First-principles data

| Formula | Symmetry | System | Functional | Remark | Surface energy γ [J/m2] |
|---|---|---|---|---|---|
| PdLaMg₂ (010) | Cmcm | 10.4 Å film | HSE06 | doubtful: it includes the strain energy of another functional's geometry | 0.94 |
| Sn₃Nb₂ (001) | Cmce | 10.6 Å film | r2SCAN | - | 1.40 |
| In3Se2S2 | C2/m | (001) surface, 13.3 Å film | HSE06 | doubtful: it includes the strain energy of another functional's geometry | 0.19 |
| NbP₂ (010) | C2/m | 9.7 Å film | r2SCAN | - | 1.90 |
| Co8N | Fm-3m | (111) surface, 16.4 Å film | MACE-MPA-0 (machine-learned potential) | - | 2.38 |
| PdBaGe₂ (112̄0) | R3̄m | 12.8 Å film | r2SCAN | - | 0.70 |
| Cu₂RbI₃ (100) | Pnma | 13.9 Å film | PBEsol | - | 0.08 |
| GaTi₃ (111) | Pm3̄m | 9.2 Å film | PBEsol | - | 2.07 |
| ZnBe₃O₄ (100) | I4̄2m | 10.0 Å film | HSE06 | - | 3.13 |
| Y₃Mg₂ (101) | P4/mmm | 10.9 Å film | r2SCAN | - | 1.05 |
| CdMgSSe (100) | Pmn2₁ | 4.2 Å film | BLYP | doubtful: it includes the strain energy of another functional's geometry | 0.23 |
| Bi₂AlGa (110) | I4̄2d | 6.7 Å film | PBEsol | - | 0.45 |